Simulation summary

Compound, Symmetry, System, Theory, Remark, Result, experimental value
hcp Cu, -, +1% (11-20) biaxial strain, WC, -, density of electronic states g(E) within roughly 0.2 eV on either side of the Fermi level 0.325 states/eV per atom; avg. Fermi velocity vF 9.673 10⁵ m/s, -
ScAg2Mg, Fm-3m, -1.2% biaxial strain in the (110) plane, WC, -, density of electronic states g(E) within roughly 0.2 eV on either side of the Fermi level 0.663 states/eV per atom; avg. Fermi velocity vF 5.192 10⁵ m/s, -
tetragonal ordered FeSe0.5Te0.5, "P4mm, tetragonal", -1.2% (001) biaxial strain, r2SCAN+rVV10, -, density of electronic states g(E) within roughly 0.2 eV on either side of the Fermi level 0.601 states/eV per atom; avg. Fermi velocity vF 3.475 10⁵ m/s; spin polarization P close to the Fermi level 44.66 %; maximum local spin moment 2.490 μB, -
bcc Fe, -, -, DFT (PBE), -, density of electronic states g(E) within roughly 0.2 eV on either side of the Fermi level 0.957 states/eV per atom; avg. Fermi velocity vF 3.896 10⁵ m/s; spin polarization P close to the Fermi level 46.26 %; Hill-averaged shear modulus GH 82.30 GPa; E_VRH 215.5 GPa; second-order elastic constant C11 272.3 GPa, "shear modulus 82 GPa (α, 293 K), Young's modulus 200 GPa (α), C11 237 GPa (α, single crystal)"
trigonal AuNiSn2, "P-3m1, trigonal", -, DFT (PBEsol), -, density of electronic states g(E) within roughly 0.2 eV on either side of the Fermi level 0.448 states/eV per atom; avg. Fermi velocity vF 7.387 10⁵ m/s, -
CrWN2, R-3m, -, DFT (PBEsol), not the ground state, density of electronic states g(E) within roughly 0.2 eV on either side of the Fermi level 0.543 states/eV per atom; avg. Fermi velocity vF 4.415 10⁵ m/s; spin polarization P close to the Fermi level 31.74 %; maximum local spin moment 2.561 μB, -
rhombohedral Nb2Si3C5, "R3m, rhombohedral", under 2 GPa, DFT-LDA, -, density of electronic states g(E) within roughly 0.2 eV on either side of the Fermi level 0.246 states/eV per atom, -
rhombohedral InBNSb, "R3m, rhombohedral", -1.5% [11-20] uniaxial strain, PBE+D4, -, density of electronic states g(E) within roughly 0.2 eV on either side of the Fermi level 0.122 states/eV per atom, -
PtSTe, P-6m2, -, optB88-vdW, -, density of electronic states g(E) within roughly 0.2 eV on either side of the Fermi level 0.658 states/eV per atom, -
trigonal PdTeSe, "P3m1, trigonal", "(0001) in-plane biaxial strain of +3%, no out-of-plane cell relaxation", PBE+D3(BJ), -, density of electronic states g(E) within roughly 0.2 eV on either side of the Fermi level 0.447 states/eV per atom; strain energy 21.43 meV per atom; mean biaxial stress (tension positive) 5.035 GPa, -
γ-TiH, "P4_2/mmc, tetragonal", +2.4% (001) biaxial strain, r2SCAN meta-GGA, -, density of electronic states g(E) within roughly 0.2 eV on either side of the Fermi level 0.521 states/eV per atom; avg. Fermi velocity vF 2.785 10⁵ m/s; strain energy 6.277 meV per atom; mean biaxial stress (tension positive) 4.266 GPa, -
rhombohedral ordered Hf0.6Zr0.4N, "R-3m, rhombohedral", under 12 GPa, DFT (PBEsol), -, density of electronic states g(E) within roughly 0.2 eV on either side of the Fermi level 0.308 states/eV per atom, -
monoclinic WMoP2As2, "Cm, monoclinic", -, DFT (PBEsol), -, density of electronic states g(E) within roughly 0.2 eV on either side of the Fermi level 0.185 states/eV per atom, -
PtPd2NiSi4, Pm, -1.5% biaxial strain in the (001) plane, DFT (PBE), -, density of electronic states g(E) within roughly 0.2 eV on either side of the Fermi level 0.280 states/eV per atom, -
cubic NiFe, "Pm-3m, cubic", -, DFT-LDA, -, density of electronic states g(E) within roughly 0.2 eV on either side of the Fermi level 1.576 states/eV per atom; avg. Fermi velocity vF 2.510 10⁵ m/s; spin polarization P close to the Fermi level -80.43 %; maximum local spin moment 2.563 μB, "Fe0.5Ni0.5 (alloy, Fm-3m): ordered moment 2.54 μB (single crystal, for Fe, 300 K, disordered, neutron scattering)"
orthorhombic TaNb2CN2, "Immm, orthorhombic", +0.5% [010] uniaxial strain, DFT (PBEsol), -, density of electronic states g(E) within roughly 0.2 eV on either side of the Fermi level 0.428 states/eV per atom; strain energy 0.553 meV per atom; tension-positive uniaxial stress 3.507 GPa, -
trigonal ZrSi3C2Ge2, "P3m1, trigonal", -, TPSS, -, density of electronic states g(E) within roughly 0.2 eV on either side of the Fermi level 0.294 states/eV per atom, -
cubic TaAl, "Pm-3m, cubic", -, DFT (PBE), -, density of electronic states g(E) within roughly 0.2 eV on either side of the Fermi level 0.952 states/eV per atom; avg. Fermi velocity vF 4.432 10⁵ m/s; energy relative to the CuPt-type phase 156.6 meV per atom, -
Co3PbN, Pm-3m, -, DFT (PBEsol), -, density of electronic states g(E) within roughly 0.2 eV on either side of the Fermi level 0.956 states/eV per atom; spin polarization P close to the Fermi level -22.78 %; Hill-averaged shear modulus GH 72.18 GPa; E_VRH 189.9 GPa; second-order elastic constant C11 271.6 GPa; second-order elastic constant C12 122.0 GPa, -
HfVSiGe, Pmm2, "+3.6% biaxial strain in the (001) plane, other dimensions held", DFT (PBEsol), -, density of electronic states g(E) within roughly 0.2 eV on either side of the Fermi level 0.600 states/eV per atom; strain energy 39.84 meV per atom; mean biaxial stress (tension positive) 10.58 GPa, -
monoclinic Bi2Sb2P3I3, "Cm, monoclinic", -, DFT-LDA, -, density of electronic states g(E) within roughly 0.2 eV on either side of the Fermi level 0.310 states/eV per atom, -
cubic LaFeO3, Pm-3m, at 2 GPa, SCAN, -, density of electronic states g(E) within roughly 0.2 eV on either side of the Fermi level 0.305 states/eV per atom; spin polarization P close to the Fermi level -36.86 %; maximum local spin moment 3.604 μB, "LaFeO3 (orthorhombic perovskite, Pnma) at ambient pressure: ordered moment 4.4 μB (for Fe, neutron diffraction)"
tetragonal Ti2RuCu, "P4/mmm, tetragonal", -, DFT (PBEsol), -, density of electronic states g(E) within roughly 0.2 eV on either side of the Fermi level 0.962 states/eV per atom; avg. Fermi velocity vF 2.637 10⁵ m/s, -
NbW2CN2, P-6m2, -, TPSS, -, density of electronic states g(E) within roughly 0.2 eV on either side of the Fermi level 0.291 states/eV per atom, -